DFT results

[DFT (PBE)] SnPb5O8 in P42212 (remark: doubtful: it includes the strain energy of another functional's geometry): energy of mixing from Pb3O4 and Sn3O4 in the P42/mbc structure = -82.22 meV/atom
[optB86b-vdW] Sn2PbO4 in P4_2/mbc (remark: doubtful: it includes the strain energy of another functional's geometry): energy of mixing from Pb3O4 and Sn3O4 in the P42/mbc structure = 216.0 meV/atom